Simulation summary

We ran HSE06-D3(BJ)//r2SCAN+rVV10 on H2 adsorbed on methylated amorphous SiO2 (a model of SiOCH), with 2.8 Si-CH3 and 1.4 OH per nm², carrying the product of C-H* + RuO4 → C-(RuO4·H)* (surface cell area 1.45 nm²) (remark: not checked against measurements; one patch of a glass that a learned potential made; the slab may have a lower form) and found that its E_ads of the molecule (negative = bound) is -0.09 eV.
We ran binary-encounter-Bethe (BEB) theory on Hartree-Fock orbitals with an ωB97M-V threshold on gaseous c-C3F6 (name: hexafluorocyclopropane) (remark: not checked against measurements) and found that its total electron impact ionisation cross-section at 15 eV is 0.301 Å², its total electron impact ionisation cross-section at 20 eV is 0.852 Å², its total electron impact ionisation cross-section at 30 eV is 3.43 Å², its total electron impact ionisation cross-section at 50 eV is 6.94 Å², its total electron impact ionisation cross-section at 70 eV is 8.62 Å² and its total electron impact ionisation cross-section at 100 eV is 9.53 Å².
We ran rev-vdW-DF2 on the reaction MoCp2(NH)* → MoCp2* + NH* on Mo/N-terminated β-Mo2N(001) (remark: the barrier may be far too high, as the path may not begin at the reactant's lowest pose) and found that its Mo-N bond length in the transition state (breaking bond) is 2.58 Å, its rigid-slab imaginary frequency at the first-order saddle point, given as a positive number is 267 cm-1, its Bader charge on the adsorbate in the transition state (net) is -1.35 e and its zero-point energy contribution to the forward activation barrier is -0.03 eV.
When the second intermediate in the aqueous cleavage of the Si-O bond of Si(OH)3-OGe(OH)3 (a cluster model of SiGe's oxide) by HF with H3O⁺ (3 further explicit waters, etchant at 1 mol/L, its parts already together, associative path; at this point: adduct) is calculated with ωB97M-V/SMD//B3LYP-D4, the Wiberg bond index of the Si–O bond to the leaving group is 0.39, the partial charge on the central Si from IAO population analysis is 1.94 e, the q_IAO(leaving O) is -0.81 e and the Si-F Wiberg bond order (new bond) is 0.53.
When the aqueous [Cd(C₂H₆O₇P₂)(H₂O)₄] complex (octahedral, singlet, ligand bound by 2 phosphoryl O, protonated at alcohol O and phosphoryl O ×2; ligand, in any protonation state: 1-hydroxyethane-1,1-diphosphonate) is calculated with ωB97M-V/SMD//B3LYP-D4 with no outer waters, the IAO charge on Cd is 1.59 e, the intrinsic atomic orbital charge on the 1-hydroxyethane-1,1-diphosphonate ligand is -1.68 e, the average H2O ligand charge (IAO) is 0.02 e and the IAO charge on the most positive H is 0.433 e.
We ran PBEsol on r2SCAN geometries on a recoiling Si atom in Si3N4 (β-Si3N4 structure, bonded to 4 N, 182-atom cell at 0 K, kicked about 3° off [-1010], 55° from pointing at a bonded neighbour, on a line that passes 0.9 Å from the N atom 3.2 Å ahead, one trajectory after a recoil of 74 eV) (remark: not checked against measurements) and found that its excess energy of the relaxed damaged cell over the undamaged cell is 15.87 eV.
We ran DFT (r2SCAN) on a Zn atom (neighbours O at 1.93, 1.97 and 1.98 Å; nearest metal Ga at 2.93 Å; 1.94 Å from the defect) at an O vacancy (charge +1; the missing O was bonded to 1 In and 2 Zn; nearest metals Zn at 1.9 Å, Zn at 2.0 Å, In at 2.7 Å, Ga at 3.6 Å and Zn at 3.6 Å) in amorphous InGaZnO₄ generated with a cooling rate of 270 K/ps (remark: a learned potential made the glass; this form is never the stable one in HSE06) and found that its site-projected s spin magnetisation (PAW sphere) is 0.056 electrons, its p spin population ρp inside the atom's PAW sphere is 0.047 electrons and its nd↑ − nd↓ in the atom's PAW sphere is -0.001 electrons.
We ran DFT-PBEsol on the indium phosphide InP (F4̄3m, No. 216) (fully relaxed (001)[110] shear deformation) and found that its true stress in shear at 1.4% strain is 0.60 GPa, its true stress in shear at 3.5% strain is 1.50 GPa, its true stress in shear at 7% strain is 2.97 GPa, its true stress in shear at 10.5% strain is 4.38 GPa, its true stress in shear at 14% strain is 5.66 GPa and its true stress in shear at 17.5% strain is 6.79 GPa.